{"compound": "(101) face of alpha-cristobalite SiO2 carrying 4.9 hydroxyls per square nanometre as single silanols", "system": "C atom (in C9H23Al2O2; bonded to 3 H and C; one of 4 alike) of the adsorbed product of the step O-SiMe3* + [AlMe2(OiPr)]2 → O-Al2Me3(OiPr)2* + SiMe4 (earlier: SiMe3(NMe2) binds at O-H and loses NMe2 as HNMe2), θ = 0.61 nm⁻²", "method": "r²SCAN on r²SCAN+rVV10 geometries", "remark": "the product may have lower forms", "ground-state Bader charge of C [e]": 0.01, "Bader charge of C with the core hole (hole charge included) [e]": -1.11, "Bader electrons gained by the adsorbate upon core-hole creation (overestimates the charge transfer)": 0.05, "difference between the highest and lowest initial-state C 1s shifts of like atoms [eV]": 0.12}